Calculated properties

| Formula | Space group | Theory | Remark | Result |
|---|---|---|---|---|
| monoclinic GeIBr | C2/m, no. 12 | DFT (LDA) | doubtful | hole effective mass (harmonic mean over directions) 0.604 mₑ |
| monoclinic PbRuO$_{3}$ | P2$_{1}$/m, no. 11 | DFT-HSE06 | - | E$_{form}$ -0.91 eV/atom |
| trigonal Co$_{3}$Ag$_{4}$Cu$_{5}$ | P3m1, no. 156 | r2SCAN+rVV10 | - | average DOS within approximately ±0.4 eV of the Fermi level 0.478 states/eV per atom; spin polarisation of the electronic states near the Fermi level -42.58 %; largest atomic spin magnetic moment 2.045 μ_B |
| trigonal AlB$_{2}$N$_{2}$As | P3m1, no. 156 | DFT-PBEsol | - | mean atomic volume 10.0 Å^3/atom |